According to r2SCAN, Cd3ZnS4 (Pmn21) has a modulus of rigidity of 20 GPa and a modulus of elasticity of 55 GPa. According to r2SCAN+U, Nb<sub>8</sub>Co<sub>8</sub>PbSr<sub>15</sub>O<sub>48</sub> (F-43m, cubic) has a modulus of rigidity of 116 GPa and a modulus of elasticity of 288 GPa. At the r2SCAN+rVV10 level, La<sub>5</sub>Sb<sub>4</sub>Br (Immm, orthorhombic) shows a modulus of rigidity of 30 GPa and a modulus of elasticity of 76 GPa. At the r2SCAN level, DyRu₂Si₂ (I4/mmm, No. 139) shows a modulus of rigidity of 87 GPa and a modulus of elasticity of 223 GPa. According to r2SCAN, HgMg<sub>2</sub>Se<sub>3</sub> (Cmc2<sub>1</sub>, orthorhombic) has a modulus of rigidity of 16 GPa and a modulus of elasticity of 43 GPa. At the r2SCAN level, AlLi<sub>4</sub>SbO<sub>6</sub> (C2, monoclinic) shows a modulus of rigidity of 78 GPa and a modulus of elasticity of 190 GPa. According to r2SCAN, GaDy<sub>3</sub>O<sub>6</sub> (Cmc2<sub>1</sub>, orthorhombic) has a modulus of rigidity of 70 GPa and a modulus of elasticity of 183 GPa. According to r2SCAN, Ga<sub>2</sub>Be<sub>3</sub>Nb<sub>3</sub> (Cmcm, orthorhombic) has a modulus of rigidity of 121 GPa and a modulus of elasticity of 291 GPa. According to r2SCAN, keithconnite (Pd<sub>20</sub>Te<sub>7</sub>) has a modulus of rigidity of 23 GPa and a modulus of elasticity of 65 GPa. According to r2SCAN+rVV10, Bi<sub>3</sub>SeS<sub>3</sub> (P2<sub>1</sub>/m, monoclinic) has a modulus of rigidity of 15 GPa and a modulus of elasticity of 40 GPa. According to r2SCAN, Cu<sub>7</sub>Ag<sub>16</sub>LiP<sub>8</sub>S<sub>32</sub> (I-4, tetragonal) has a modulus of rigidity of 14 GPa and a modulus of elasticity of 39 GPa. At the r2SCAN+rVV10 level, Nowotny–Juza MgLiAs shows a modulus of rigidity of 41 GPa and a modulus of elasticity of 98 GPa. At the r2SCAN level, NbTa<sub>2</sub>N (P4/nmm, tetragonal) shows a modulus of rigidity of 95 GPa and a modulus of elasticity of 253 GPa. According to r2SCAN, V<sub>2</sub>Ba<sub>2</sub>O<sub>5</sub> (P4/mmm, tetragonal) has a modulus of rigidity of 65 GPa and a modulus of elasticity of 167 GPa. At the r2SCAN level, NiCoAs<sub>2</sub> (P-3m1, trigonal) shows a modulus of rigidity of 65 GPa and a modulus of elasticity of 171 GPa. According to r2SCAN, In<sub>8</sub>CrP<sub>7</sub>F<sub>48</sub> (P1, triclinic) has a modulus of rigidity of 4 GPa and a modulus of elasticity of 12 GPa.